When MgHg2S3 [P3m1] is calculated with SevenNet-l3i5 (machine-learned potential), the ΔH_f is -0.55 eV/atom.
When Nb2MnFe [P4/mmm] (on the lattice of V2MnFe) is calculated with GGA-PBEsol, the mean density of states in a window of roughly ±0.2 eV centred on E_F is 0.771 states/eV per atom, the Fermi-surface average of v_F is 3.494 10⁵ m/s, the spin polarisation in the vicinity of the Fermi level is 27.27 % and the maximum site-projected spin moment is 0.509 Bohr magnetons.
We ran HSE06@PBE on beta-Mg3As2 (biaxially strained by -2% in the (10-10) plane) and found that its computed band gap is 1.33 eV. As measured, unstrained Mg3As2 (cubic, Ia-3) has a band gap of 2.6 eV.
When WMoSe4 [P-6m2] (biaxially strained by +2.4% in the (0001) plane) is calculated with PBE+D3(BJ), the lowest Γ-point phonon frequency excluding acoustic modes (imaginary reported as negative) is 26.93 cm^-1.